First-principles data

| Compound | Symmetry | Method | Result | lab value |
|---|---|---|---|---|
| F1 O1 Pb1 | P-4m2 | DFT-r2SCAN | ρ 8.94 g cm⁻³; energy relative to the most stable decomposition products 158 meV per atom; atomisation energy per atom 3.78 eV/atom | - |
| C15 Laves phase BaPd2 | - | DFT-PBE | ρ 8.82 g cm⁻³; energy relative to the most stable decomposition products -154 meV per atom; atomisation energy per atom 3.71 eV/atom; density of states at the Fermi level 0.24 per eV per atom | - |
| Cs1 Cu1 O1 | I4/mmm | r2SCAN+rVV10 | ρ 4.95 g cm⁻³; atomisation energy per atom 3.68 eV/atom | - |
| Al9 Ca2 Ni4 Si5 | P-3m1 | DFT-r2SCAN | ρ 3.41 g cm⁻³; energy relative to the most stable decomposition products 34 meV per atom; atomisation energy per atom 4.38 eV/atom; density of states at the Fermi level 0.13 per eV per atom | - |
| Na2SnTeO6 | P6322 | r2SCAN+rVV10 | ρ 4.89 g cm⁻³; energy relative to the most stable decomposition products 45 meV per atom; atomisation energy per atom 4.22 eV/atom | - |
| Rh3Ga2Ge5 | I-43m | DFT-r2SCAN | ρ 8.25 g cm⁻³; energy relative to the most stable decomposition products 63 meV per atom; atomisation energy per atom 4.48 eV/atom; density of states at the Fermi level 0.26 per eV per atom | - |
| Cl3 Cs1 Sn1 | R3c | r2SCAN+rVV10 | ρ 3.54 g cm⁻³; atomisation energy per atom 3.35 eV/atom | Cl3 Cs1 Sn1 (monoclinic, P21/c): density = 3.46 g/cm³ (single crystal, X-ray density) |
| Au3 Rb3 Sb2 | R-3m | r2SCAN+rVV10 | ρ 7.02 g cm⁻³; energy relative to the most stable decomposition products -35 meV per atom; atomisation energy per atom 2.95 eV/atom | - |
| Er1 Os1 Si1 | P-62m | DFT-r2SCAN | ρ 12.58 g cm⁻³; density of states at the Fermi level 0.261 per eV per atom | - |
| Cd1 I2 O4 Pb4 | C2/m | r2SCAN+rVV10 | ρ 8.19 g cm⁻³; atomisation energy per atom 3.71 eV/atom | - |
| In1 S3 Sc1 | I4_1/amd | DFT-r2SCAN | ρ 3.63 g cm⁻³; energy relative to the most stable decomposition products 29 meV per atom; atomisation energy per atom 4.51 eV/atom | - |
| Be1 Ge2 Ni2 | P-3m1 | DFT-r2SCAN | ρ 7.26 g cm⁻³; energy relative to the most stable decomposition products 86 meV per atom; atomisation energy per atom 4.38 eV/atom; density of states at the Fermi level 0.22 per eV per atom | - |
| As1 Cd1 S3 Tl1 | C2/m | r2SCAN+rVV10 | ρ 5.46 g cm⁻³; energy relative to the most stable decomposition products 10 meV per atom; atomisation energy per atom 3.13 eV/atom | - |
| Os2 Si2 Y1 | I4/mmm | r2SCAN+rVV10 | ρ 10.54 g cm⁻³; energy relative to the most stable decomposition products -94 meV per atom; atomisation energy per atom 7.01 eV/atom; density of states at the Fermi level 0.51 per eV per atom | - |
| Ge2 O7 Sr1 Zr1 | C2 | DFT-r2SCAN | ρ 4.72 g cm⁻³; energy relative to the most stable decomposition products 12 meV per atom; atomisation energy per atom 5.86 eV/atom | - |
| Al4 Pr2 Th1 | Immm | DFT-r2SCAN | ρ 5.59 g cm⁻³; energy relative to the most stable decomposition products 19 meV per atom; density of states at the Fermi level 0.59 per eV per atom | - |